First-principles data

monoclinic Ba3Sr3SnPb2Ge3 (No. 5) by SevenNet-0 (machine-learned potential) -> modulus of rigidity (Hill average) 12.06 GPa, Hill-averaged Young's modulus 31.89 GPa, Poisson's ratio (Voigt–Reuss–Hill average) 0.322, longitudinal acoustic velocity (polycrystalline average) 2.903 km s⁻¹, isotropic aggregate VS 1.489 km s⁻¹, Debye temperature ΘD from the average sound velocity 150.0 K
tetragonal HfNb5CrN7 (No. 107) by MACE-MPA-0 (machine-learned potential) -> modulus of rigidity (Hill average) 70.31 GPa, Hill-averaged Young's modulus 194.4 GPa, elastic stiffness c11 399.5 GPa, elastic stiffness c12 276.5 GPa, elastic stiffness c13 173.3 GPa, elastic stiffness c33 445.0 GPa
Ti4Ru (I4/m) by SevenNet-0 (machine-learned potential) -> modulus of rigidity (Hill average) 24.12 GPa, Hill-averaged Young's modulus 68.20 GPa, elastic stiffness c11 155.8 GPa, elastic stiffness c12 106.8 GPa, elastic stiffness c13 124.4 GPa, elastic stiffness c33 172.2 GPa
monoclinic Co3Ag7 (No. 12) by MACE-MPA-0 (machine-learned potential) -> modulus of rigidity (Hill average) 29.86 GPa, Hill-averaged Young's modulus 81.38 GPa, Poisson's ratio (Voigt–Reuss–Hill average) 0.363, longitudinal acoustic velocity (polycrystalline average) 3.806 km s⁻¹, isotropic aggregate VS 1.767 km s⁻¹, Debye temperature ΘD from the average sound velocity 234.2 K